crystal, space group, case, theory, emission width at 300 K (hole capture at charge 0) [eV]
tetragonal NaBH4, No. 137, Si at the B position (Si_B), r²SCAN with HSE06 band edges, 1.17